DFT results

* rhombohedral calcium cyanamide (011̄2)/trigonal CaMg₂Sb₂(101̄1) interface: r²SCAN+rVV10 with HSE06 band edges barrier height for holes going from CaCN₂ to CaMg₂Sb₂ -2.70 eV, barrier height for electrons going from CaMg₂Sb₂ to CaCN₂ 0.98 eV
* silica(100) [I4̄2d]/cubic cadmium sulfide (110) interface: r²SCAN+rVV10 with HSE06 band edges barrier height for holes going from SiO₂ to CdS -3.08 eV, barrier height for electrons going from CdS to SiO₂ 2.64 eV
* tetragonal AgLaOS(001)/monoclinic arsenic telluride (100) interface: r²SCAN+rVV10 with HSE06 band edges barrier height for holes going from AgLaOS to As₂Te₃ 0.17 eV, barrier height for electrons going from As₂Te₃ to AgLaOS 1.90 eV
* cubic strontium zirconate (100)/cubic lead telluride (100) interface: r²SCAN+rVV10 with HSE06 band edges barrier height for holes going from SrZrO₃ to PbTe -2.13 eV
* tetragonal magnesium silicon arsenide (110)/tetragonal copper gallium diselenide (110) interface: r²SCAN+rVV10 with dielectric-dependent hybrid r²SCAN band edges (remark: this method missed its lab check) barrier height for holes going from MgSiAs₂ to CuGaSe₂ -0.34 eV, barrier height for electrons going from CuGaSe₂ to MgSiAs₂ 0.31 eV
* I-42d ZnSnAs2(100) on F-43m CdS(100), fit 2: r²SCAN+rVV10 with dielectric-dependent hybrid r²SCAN band edges (remark: not checked against measurements) barrier height for holes going from ZnSnAs₂ to CdS 1.46 eV, barrier height for electrons going from CdS to ZnSnAs₂ -0.52 eV
* titanium dioxide (101) [P4₂/mnm]/monoclinic strontium metaniobate (101) interface: r²SCAN+rVV10 with HSE06 band edges barrier height for holes going from TiO₂ to SrNb₂O₆ 1.28 eV, barrier height for electrons going from SrNb₂O₆ to TiO₂ 0.15 eV
* Pnma CaSc2O4(001) on P42/mnm MnF2(100): r²SCAN+rVV10 with HSE06 band edges barrier height for holes going from CaSc₂O₄ to MnF₂ -0.16 eV, barrier height for electrons going from MnF₂ to CaSc₂O₄ 0.22 eV
* hexagonal indium nitride (112̄0)/tetragonal magnesium silicon arsenide (101) interface: r²SCAN+rVV10 with HSE06 band edges barrier height for holes going from InN to MgSiAs₂ -0.79 eV, barrier height for electrons going from MgSiAs₂ to InN -1.87 eV
* tetragonal hafnium silicate (100)/monoclinic yttrium orthosilicate (101̄) interface: r²SCAN+rVV10 with HSE06 band edges barrier height for holes going from HfSiO₄ to Y₂SiO₅ -0.22 eV, barrier height for electrons going from Y₂SiO₅ to HfSiO₄ 0.51 eV
* tetragonal zinc silicon arsenide (101)/tetragonal silver aluminum sulfide (101) interface: HSE06 (remark: this method missed its lab check) barrier height for holes going from ZnSiAs₂ to AgAlS₂ 0.93 eV, barrier height for electrons going from AgAlS₂ to ZnSiAs₂ -0.56 eV
* P-4m2 Ga2AsP(100) [zincblende (110)] on P-3m1 BaMg2As2(0001): r²SCAN+rVV10 with HSE06 band edges barrier height for holes going from Ga₂AsP to BaMg₂As₂ 0.27 eV, barrier height for electrons going from BaMg₂As₂ to Ga₂AsP 0.46 eV
* monoclinic indium disilicate (110)/tetragonal thulium oxyiodide (001) interface: r²SCAN+rVV10 with HSE06 band edges (remark: 4f levels left out) barrier height for holes going from In₂Si₂O₇ to TmOI -2.21 eV, barrier height for electrons going from TmOI to In₂Si₂O₇ -1.45 eV
* P3121 GaPO4(0001) on R-3 CaSnO3(0001): r²SCAN+rVV10 with HSE06 band edges barrier height for holes going from GaPO₄ to CaSnO₃ -0.41 eV, barrier height for electrons going from CaSnO₃ to GaPO₄ 1.50 eV
* F-43m ZnSe(110) on P-4m2 Ga2AsP(100) [zincblende (110)], fit 3: HSE06 (remark: this method missed its lab check) barrier height for holes going from ZnSe to Ga₂AsP -0.86 eV, barrier height for electrons going from Ga₂AsP to ZnSe -0.28 eV
* orthorhombic thallium fluoride (201)/tetragonal barium titanate (110) interface: r²SCAN+rVV10 with HSE06 band edges barrier height for holes going from TlF to BaTiO₃ -0.08 eV, barrier height for electrons going from BaTiO₃ to TlF 0.13 eV